Calculated properties

Formula  Symmetry  Theory  Result
La2YSe3  P-3m1  r²SCAN+rVV10  La-5d N(EF) per eV per La atom 0.88; La-4f N(EF) per eV per La atom 0.23; Y-4d N(EF) per eV per Y atom 0.76; Se-4p N(EF) per eV per Se atom 0.071
ScPd₂In₂  #166  r2SCAN  atomic volume 18.6 Å³/atom